* monoclinic CaZrV2O8 (C2/c, monoclinic): r2SCAN+rVV10 rigidity modulus 49 GPa, modulus of elasticity 131 GPa
* tetragonal Ga2TeS2 (I4_1md, tetragonal): G0W0 with spin-orbit coupling calculated VBM–CBM gap 3.40 eV